amorphous InGaZnO4 (cooled at 270 K/ps), O atom (bonded to 2 Ga and 1 Zn; 2.58 Å from the defect) at an O vacancy (charge +2; the missing O was bonded to 2 In and 1 Ga; nearest metals Ga at 1.9 Å, In at 2.4 Å, In at 2.6 Å, Ga at 3.5 Å and Ga at 3.5 Å) by HSE06 on r2SCAN geometries (remark: such values missed their lab check; a learned potential made the glass; the sign means little, as η is near 1) → C_Q(¹⁷O) 5.47 MHz